DFT results

We ran ωB97M-V/SMD//B3LYP-D4 on TS2 (GeH2(OH)-SeGeH3 + HCl, Ge–Se cleavage, GeSe cluster model, aq.) (3 further explicit waters, etchant at 1 mol/L, its parts already together, associative path; at this point: Ge-Se breaks) and found that its Ge-Se WBO (bond to leaving group) is 0.06, its IAO-derived charge of the germanium center is 1.00 e and its IAO partial charge of the leaving selenium atom is -0.82 e.